Within r²SCAN, rock salt KBr in Fm-3m is found to have a CBM effective mass of 0.39 mₑ. In the lab, it shows an electron mass of 0.7 m_e (polaron, cyclotron resonance).